Computed values

- adsorbate-free Cu(100) surface, ordered monolayer of the thiol C12H10S (R-SH → RS* + ½ H2, R = biphenyl-4-yl), 4.51 molecules/nm², 2 per cell: rev-vdW-DF2 (remark: this kind of calculation missed its lab check; without the metal adatoms that real thiolates bind; such tilts were far too large) average chain tilt angle with respect to the surface normal 22 degrees